Simulation summary

PET-OMAD-S (machine-learned potential) gives Ag2HgPbSTe3 (Cm) a formation energy from the elements of -0.04 eV atom⁻¹.
r2SCAN predicts that Ga2AlPAs2 (P3m1) has a formation energy from the elements of -0.54 eV atom⁻¹.